AlH2(CH3) adsorbed on η2-CuAl(001) terminated by Al and Cu (axes b < c < a) was studied in RPBE//rev-vdW-DF2 (remark: the same calculation in rev-vdW-DF2 missed its lab check on binding energies), where its harmonic free energy of adsorption at 10 Pa (200 °C) equals -0.39 eV, its harmonic free energy of adsorption at 10 Pa (300 °C) equals -0.12 eV and its harmonic free energy of adsorption at 10 Pa (400 °C) equals 0.14 eV.